compound; space group; case; method; orientationally averaged effective hole mass (harmonic average) [m0]; E_strain [meV/atom]; τ_shear [GPa]
ordered Si0.75Ge0.25O2; C2; +2.25% [010]/[001] shear strain; DFT-PBEsol; 2.422; 1.270; 1.225